Computed values

r2SCAN gives MnCo3Ni [R3m, #160] (P = 6 GPa) a near-Fermi-level density of states (DOS, window half-width ≈ 0.2 eV) of 0.933 states/eV per atom, a spin polarization around the Fermi energy of -39.66 % and a largest local magnetic moment (spin contribution) of 2.588 Bohr magnetons.
r2SCAN predicts that Sr2Y2CP2 [P-6m2, #187] (+1.5% strain applied along the [1-100] axis) has a near-Fermi-level density of states (DOS, window half-width ≈ 0.2 eV) of 0.119 states/eV per atom.
r²SCAN+rVV10 predicts that cubic TiH2 has a near-Fermi-level density of states (DOS, window half-width ≈ 0.2 eV) of 0.553 states/eV per atom and a mean Fermi speed of 1.972 10⁵ m/s.
r2SCAN gives SiSn [Pm-3m, #221] a near-Fermi-level density of states (DOS, window half-width ≈ 0.2 eV) of 0.518 states/eV per atom and a mean Fermi speed of 13.94 10⁵ m/s.
r2SCAN gives Mn3FeGe4 [R3, #146] (P = 4 GPa) a near-Fermi-level density of states (DOS, window half-width ≈ 0.2 eV) of 0.432 states/eV per atom, a spin polarization around the Fermi energy of -12.18 % and a largest local magnetic moment (spin contribution) of 2.672 Bohr magnetons.
PBE gives B1 TiO a near-Fermi-level density of states (DOS, window half-width ≈ 0.2 eV) of 0.645 states/eV per atom.
PBE predicts that ZrNiSi4 [R-3m, #166] has a near-Fermi-level density of states (DOS, window half-width ≈ 0.2 eV) of 0.293 states/eV per atom.
PBEsol predicts that Ba2FeTaO6 [P4/mmm, #123] (remark: doubtful: the average over energy may be far from the value at the Fermi level itself, and can even change the other way) has a near-Fermi-level density of states (DOS, window half-width ≈ 0.2 eV) of 0.230 states/eV per atom and a spin polarization around the Fermi energy of -56.86 %.
PBEsol gives RuCu3 [C2/m] a near-Fermi-level density of states (DOS, window half-width ≈ 0.2 eV) of 0.534 states/eV per atom and a mean Fermi speed of 4.077 10⁵ m/s.
PBE+D3(BJ) predicts that InGa3Te4 [P3m1, #156] (biaxially strained by +1% in the (0001) plane) (remark: doubtful) has a near-Fermi-level density of states (DOS, window half-width ≈ 0.2 eV) of 0.019 states/eV per atom.
PBE gives Fe2CoMn [P4/mmm, #123] a near-Fermi-level density of states (DOS, window half-width ≈ 0.2 eV) of 1.541 states/eV per atom, a mean Fermi speed of 2.829 10⁵ m/s and a largest local magnetic moment (spin contribution) of 0.000 Bohr magnetons.
r2SCAN gives AgNiF4 [Cmmm, #65] (remark: doubtful) a near-Fermi-level density of states (DOS, window half-width ≈ 0.2 eV) of 0.346 states/eV per atom and a spin polarization around the Fermi energy of 91.14 %.
PBE predicts that TiAs [F-43m, #216] has a near-Fermi-level density of states (DOS, window half-width ≈ 0.2 eV) of 1.066 states/eV per atom, a mean Fermi speed of 2.668 10⁵ m/s and an energy relative to the P63/mmc phase of 642.4 meV atom⁻¹.
r2SCAN predicts that Pt3Pd3GeSi2 [P-62m, #189] (biaxially strained by +1.2% in the (0001) plane) has a near-Fermi-level density of states (DOS, window half-width ≈ 0.2 eV) of 0.179 states/eV per atom, a strain energy of 2.893 meV atom⁻¹ and an average in-plane stress (σ_xx + σ_yy)/2 (tensile > 0) of 2.397 GPa.
TPSS predicts that dhcp Au (-0.75% strain applied along the [0001] axis) (remark: doubtful: the k-mesh, or the interpolation on it, may be too coarse) has a near-Fermi-level density of states (DOS, window half-width ≈ 0.2 eV) of 0.290 states/eV per atom.
r2SCAN gives Cd [Fm-3m] a near-Fermi-level density of states (DOS, window half-width ≈ 0.2 eV) of 0.367 states/eV per atom, an elastic stiffness coefficient c11 of 78.85 GPa, an elastic stiffness coefficient c12 of 41.62 GPa and an elastic stiffness coefficient c44 of -5.82 GPa.
PBE predicts that MoZrTi2Si4 [Pmmm, #47] (constrained to the HfZrTi2Si4 lattice) has a near-Fermi-level density of states (DOS, window half-width ≈ 0.2 eV) of 0.589 states/eV per atom.
r2SCAN gives Pd2Au [Immm] (+2.25% shear strain between [100] and [010]) a near-Fermi-level density of states (DOS, window half-width ≈ 0.2 eV) of 1.214 states/eV per atom, a strain energy of 1.781 meV atom⁻¹ and a shear component of the stress tensor of 1.582 GPa.
PBE predicts that Ni4N [P-43m, #215] (+2% biaxial (001) strain at constant perpendicular cell length) has a near-Fermi-level density of states (DOS, window half-width ≈ 0.2 eV) of 0.959 states/eV per atom, a strain energy of 8.439 meV atom⁻¹ and an average in-plane stress (σ_xx + σ_yy)/2 (tensile > 0) of 6.324 GPa.
vdW-DF2 predicts that In2Ga2SeTe3 [Pmm2, #25] has a near-Fermi-level density of states (DOS, window half-width ≈ 0.2 eV) of 0.404 states/eV per atom.
PBE+D3 gives InAlCO [P3m1, #156] (biaxially strained by -2.4% in the (0001) plane) (remark: doubtful: the average over energy may be far from the value at the Fermi level itself, and can even change the other way) a near-Fermi-level density of states (DOS, window half-width ≈ 0.2 eV) of 0.141 states/eV per atom.
LDA gives NiSnSb2 [R3m, #160] a near-Fermi-level density of states (DOS, window half-width ≈ 0.2 eV) of 0.631 states/eV per atom and a mean Fermi speed of 5.598 10⁵ m/s.
rSCAN gives WMoN2 [P-3m1, #164] (+3% strain applied along the [0001] axis) a near-Fermi-level density of states (DOS, window half-width ≈ 0.2 eV) of 0.471 states/eV per atom and a mean Fermi speed of 7.149 10⁵ m/s.
PBE+D3 predicts that Bi3As5 [R3m, #160] (P = 1 GPa) (remark: doubtful) has a near-Fermi-level density of states (DOS, window half-width ≈ 0.2 eV) of 0.078 states/eV per atom.